First-principles data

Within PBE0-D3(BJ), the gas-phase reaction B(SH)3 → B(SH)2 + SH is found to have a B-S distance to the leaving ligand in the reactant of 1.801 Å, a total Wiberg-Mayer bond order to the leaving ligand of 1.26, a relaxed force constant of the bond that breaks of 320 N/m, a Bader charge on the leaving ligand in the reactant of -0.58 e and an electronic dissociation energy to unrelaxed fragments of 436 kJ/mol.
Within PBE0-D3(BJ), the gas-phase reaction BBr3(SMe2) → BBr3 + Me2S is found to have a B-S distance to the leaving ligand in the reactant of 1.964 Å, a total Wiberg-Mayer bond order to the leaving ligand of 0.81, a relaxed force constant of the bond that breaks of 138 N/m, a Bader charge on the leaving ligand in the reactant of 0.16 e and an electronic dissociation energy to unrelaxed fragments of 189 kJ/mol.